{"compound": "bare Ge(100), with buckled dimers (p(2×2))", "system": "reaction ZrCl4 → ZrCl3* + Cl* (dissociative adsorption), 1.28 nm² cell", "method": "r2SCAN+rVV10", "Zr–Ge distance for the bond formed in the reaction, in the product [angstrom]": 2.67, "Cl–Ge distance for the bond formed in the reaction, in the product [angstrom]": 2.20}